Computed values

[HSE06 on r2SCAN geometries] InGaZnO4 in a low-density amorphous state at 4.75 g/cm³, nearest metal to an H on metal at an O vacancy holding two H (charge +2) (remark: such values missed their lab check; a learned potential made the glass): mean absolute ⁷¹Ga quadrupolar coupling constant C_Q over 6 sites where that atom is Ga = 18.4 MHz, minimum magnitude of C_Q(⁷¹Ga) over 6 such Ga sites = 11.1 MHz, maximum magnitude of C_Q(⁷¹Ga) over 6 such Ga sites = 33.1 MHz, site-to-site variation (1σ) in the magnitude of the ⁷¹Ga nuclear quadrupole coupling constant C_Q among 6 gallium sites = 8.1 MHz